1. fluorinated (0001) surface of wurtzite ZnO (initial bridging F coverage 5.6 nm⁻²) at an adsorbed HF coverage of 0.9 nm⁻², reaction HF(g) → HF(surface, split or whole), cell area 1.08 nm²: r2SCAN+rVV10 (remark: not checked against measurements; a rebuilt layer, which a real surface needn't reach; the polar slab has an unscreened field) mean reaction energy (from zero up to this coverage) -1.82 eV
2. breaking of the silicon-silicon bond in SiF3-SiH3 (a molecular model of silicon) by the OH⁻ ion in water, 3 additional explicit water molecules, 1 M etchant, associative mechanism: ωB97M-V/SMD//B3LYP-D4 (remark: this method missed its lab check) electronic energy of the reactant complex relative to the separated reactants -22.0 kJ/mol, electronic energy of the first intermediate relative to the separated reactants (adduct) -46.8 kJ/mol, electronic energy of the second transition state relative to the separated reactants (2 H transfers) -46.4 kJ/mol, electronic energy of the second intermediate relative to the separated reactants (adduct) -146.0 kJ/mol, electronic energy of the third transition state relative to the separated reactants (Si-Si breaks) -66.4 kJ/mol, electronic energy of the third intermediate relative to the separated reactants (with the bond broken and a new group on the center) -76.9 kJ/mol
3. reaction Mo((CH3)3CN)2(N(CH3)2)2* → Mo((CH3)3CN)2(N(CH3)2)* + N(CH3)2* on Mo(110) precovered with 9.1 H per nm², A = 1.75 nm²: optB88-vdW//rev-vdW-DF2 (remark: the same calculation in rev-vdW-DF2 missed its lab check on clean surfaces' barriers) activation barrier from the adsorbed reactant 0.66 eV, energy of the transition state relative to the gas-phase reactant -3.55 eV, energy of the transition state less that on the clean surface, both relative to the gas 0.46 eV
4. amorphous InGaZnO4 of low density (4.75 g/cm³), In atom (bonded to 5 O at 2.05 to 2.31 Å), defect-free, quenched sample 5: LAK on r2SCAN geometries (remark: such values missed their lab check, which had only other elements; a learned potential made the glass) quadrupole coupling C_Q of ¹¹⁵In -261 MHz
5. TiN(111), with a full layer of NH in the places of the next N, surface Ti atom (bonded to 6 N; 1.1 Å below the surface's top heavy atom; one of 12 alike): r2SCAN ΔSCF on r2SCAN+rVV10 geometries (remark: its lab check passed, but had no case like this; an idealized termination) core-level Ti 2p3/2 binding-energy shift (relative to the substrate's own line) 0.20 eV, initial-state part of the Ti 2p3/2 shift (relative to the substrate's own line) 0.04 eV, final-state (screening) part of the Ti 2p3/2 shift (relative to the substrate's own line) 0.16 eV
6. COS adsorbed on bare Si(100), with buckled dimers (p(2×2)), coverage 0.85 per nm², intact: rev-vdW-DF2//r2SCAN+rVV10 (remark: the same calculation in r2SCAN+rVV10 missed its lab check; partly dissociated, with a bond stretched by over 18%) adsorption energy (negative if bound) -1.70 eV
7. interstitial O near the interface of amorphous Al2O3 on bixbyite In2O3(001), 1.9 Å into the amorphous Al2O3 from interface 2, bonded to 2 Al + 1 In at charge +2, bonded to 4 Al at charge -2, Fermi level at the VBM of bixbyite In2O3, against O2 molecules: HSE06 (remark: one site in one model; not checked against measurements) formation energy (charge -2) 6.14 eV
8. monoclinic HfO2, point defect B_i, charge +2, spin 1/2, about C1 symmetry, nucleus: O with 1 B at 1.44 Å and 3 Hf at 2.15 to 2.26 Å, 1.44 Å from the atom with the most spin: r2SCAN on HSE06 geometries (remark: this charge is never the stable one) quadrupole coupling eQVzz/h of ¹⁷O -2.92 MHz, net spin on the atom (in its Voronoi cell) 0.065 electrons
9. clean Cu(111) surface, reaction AlEt3 → AlEt2* + Et* (AlEt3 = triethylaluminium), supercell area of 0.88 nm²: RPBE//r2SCAN+rVV10 (remark: r2SCAN+rVV10 missed its lab check on barriers; crowded by its periodic images) activation barrier (from the adsorbed state) 0.16 eV, transition-state energy (relative to the separated reactants) 0.83 eV
10. elementary step SiF3* → SiF2* + F* on the Si-terminated (011) surface of MnP-type RhSi (axes b < a < c): rev-vdW-DF2 (remark: not checked against measurements) reaction energy (each species adsorbed separately) -0.37 eV
11. Ir (Fm-3m), interstitial F, most stable site, F next to 4 Ir, F taken from HF with release of H2: r²SCAN (remark: not checked against measurements) solution energy (without zero-point energy) 6.88 eV, solution energy (with zero-point energy) 6.86 eV
12. aqueous conversion of [NbO(C2O4)(OH)(H2O)2] (distorted octahedral, singlet, ligand bound by 2 carboxyl O) to [NbO(C2O4)(OH)(H2O)3] (pentagonal bipyramidal, singlet, ligand bound by 2 carboxyl O), balanced by liquid water; ligand, in any protonation state: oxalate: r2SCAN-D4/SMD//B3LYP-D4 with no outer waters (remark: not checked against measurements) standard Gibbs energy change at 25 °C 6.1 kJ/mol
13. hexagonal GaN, B_Ga-Mg_Ga, charge -1, C1 symmetry, local vibrational mode: the 8th highest of 8, in a phonon gap: r²SCAN (remark: its lab check passed, but had no case like this) harmonic wavenumber 455 cm-1, harmonic wavenumber (¹⁰B in place of ¹¹B at the defect's B) 459 cm-1
14. amorphous oxide with a metal composition of In:Ga:Zn = 1:1:4, O atom (bonded to 1 In, 1 Ga and 1 Zn; to 1 In, 1 Ga and 2 Zn without the defect; 2.60 Å from the defect) at interstitial H (charge -1; as a hydroxyl; nearest metals Zn at 2.2 Å, Zn at 2.4 Å, Zn at 2.4 Å, Ga at 2.6 Å and In at 2.9 Å): HSE06 on r2SCAN geometries (remark: such values missed their lab check; a learned potential made the glass; it may ionize in a larger cell; metals trap two of the electrons, and in HSE06 such forms are almost never as stable as charge +1) quadrupole coupling C_Q of ¹⁷O 4.65 MHz
15. clean Ru(0001) surface, pentakis(dimethylamido)tantalum adsorbed on a full inhibitor layer of (dimethylamino)trimethylsilane (bound by SiMe3(NMe2) → SiC5H14N* + ½ H2; 1.9 per nm²), 1.57 nm² slab cell, gas phase at 10 Pa: transition-state theory on r2SCAN+rVV10 (remark: not checked against measurements; with estimated vibrations) log10 of the equilibrium fractional coverage by the intact molecule, ignoring reactions (250 °C) -10.5
16. TMS-functionalized α-cristobalite SiO2(101) with 2.4 O-TMS and 2.4 OH per nm², O atom (in O3; bonded to 2 O) of reacted O3 (turned into CH3O3 (with CH3 from the slab, on Si)), coverage 0.61 × 10¹⁴ cm⁻²: PBEsol ΔSCF on r2SCAN+rVV10 geometries (remark: its lab check passed, but had no case like this; one of several forms of this termination; other products may be lower; less sure, as electrons probably drifted into a level that the hole pulls down) core-level O 1s binding energy (from the vacuum level of the adsorbate-free surface, calibrated to one measured line) 539.84 eV, core-level O 1s binding-energy shift (relative to the substrate's own line) 2.61 eV